Calculated properties

Task: estimate the PET-OMAD-S (machine-learned potential) result for rhombohedral Mg₂Cd₃S₄Se (112̄0) (space group R3m) (film 4.1 angstroms in thickness).
Answer: surface energy σ 0.39 J m⁻²

Q: What does DFT (LDA) give for rhombohedral polonium (101̄1) (film 13.1 angstroms in thickness) (remark: doubtful)?
A: The surface energy σ is 0.35 J m⁻².

Task: estimate the r²SCAN+rVV10 result for orthorhombic LiSrAs (010) (space group Pnma) (film 11.2 angstroms in thickness).
Answer: surface energy σ 0.85 J m⁻²

Q: What does HISS+SOC give for tetragonal PtPb₂ (100) (space group I4/mcm) (film 13.9 angstroms in thickness) (remark: doubtful: it includes the strain energy of another functional's geometry)?
A: The surface energy σ is 0.27 J m⁻².

Q: What does DFT-PBEsol give for cubic HfNiGe (110) (space group F4̄3m) (film 12.3 angstroms in thickness)?
A: The surface energy σ is 2.42 J m⁻².

Task: estimate the BLYP result for triclinic V₂Mo₁₃ (100) (space group P1̄) (film 10.2 angstroms in thickness) (remark: doubtful: it includes the strain energy of another functional's geometry).
Answer: surface energy σ 2.48 J m⁻²

Task: estimate the N12 result for the (110) surface of YAg2Al2 (space group P4/nmm) (8.5 Å film) (remark: doubtful: it includes the strain energy of another functional's geometry).
Answer: surface energy σ 1.40 J m⁻²

Q: What does hybrid DFT (HSE06) give for tetragonal Zr₄WZn₃ (110) (space group P4/mmm) (film 9.5 angstroms in thickness) (remark: doubtful: it includes the strain energy of another functional's geometry)?
A: The surface energy σ is 1.97 J m⁻².